Simulation summary

Q: What does HISS give for In3NP2 (110) [Cmc21] (film thickness 7.7 Å)?
A: The computed band gap E_g is 2.18 eV.

Task: estimate the HSE12s result for the (100) surface of La3Pt3Ni [Imm2] (10.1 Å film).
Answer: computed band gap E_g 0.00 eV

Q: What does DFT-LDA give for an isolated sheet of ordered HfSe0.5Te1.5 [Pm] (3L)?
A: The computed band gap E_g is 0.00 eV.

Q: What does r2SCAN+rVV10 give for the (110) surface of NbPdSi [Pnma] (9.7 Å film)?
A: The computed band gap E_g is 0.00 eV.

Q: What does HSE06 hybrid DFT give for ZnHg2Cd2Te5 (100) [I-4m2] (film thickness 9.1 Å)?
A: The computed band gap E_g is 1.61 eV.

Task: estimate the DFT (PBEsol) result for MoNb3Ta (010) [P-1] (film thickness 10.3 Å).
Answer: computed band gap E_g 0.00 eV

Q: What does r2SCAN+D3(BJ)-ATM give for Ba7Sr4Ca [P-3m1]?
A: The computed band gap E_g is 0.00 eV.

Q: What does r2SCAN+rVV10 give for IrV3 (110) [Fm-3m] (film thickness 4.2 Å)?
A: The computed band gap E_g is 0.00 eV.
In the lab, bulk IrV3 (A15, Pm-3n) shows a band gap of 0 eV (a metal, no gap).

Q: What does HSE12s give for a (10-10) film of RhIn2 (about 13 Å thick, with Ga for the outermost In)?
A: The computed band gap E_g is 0.00 eV.

Q: What does vdW-DF-cx give for the (11-20) surface of KPF6 [R-3] (11.0 Å film)?
A: The computed band gap E_g is 7.69 eV.

Task: estimate the HSE06 hybrid DFT result for the (001) surface of PtBiS [P213] (6.3 Å film).
Answer: computed band gap E_g 0.67 eV

Q: What does DFT (PBEsol) give for Ni5Fe2Cr [I4/mmm] (remark: doubtful)?
A: The computed band gap E_g is 0.00 eV.

Q: What does HSE06 hybrid DFT give for ordered Mg0.5Zn2.5Hf2 (110) [P4/mmm] (film thickness 9.1 Å)?
A: The computed band gap E_g is 0.00 eV.

Q: What does DFT (PBEsol) give for Sc4PAsSb2 [Imma]?
A: The computed band gap E_g is 0.00 eV.

Task: estimate the rMS-RPBEl result for SrRbCl2Br (101) [P4/mbm] (film thickness 4.7 Å).
Answer: computed band gap E_g 4.95 eV

Task: estimate the HSEsol result for the (001) surface of V2Rh3 [Immm] (13.7 Å film).
Answer: computed band gap E_g 0.00 eV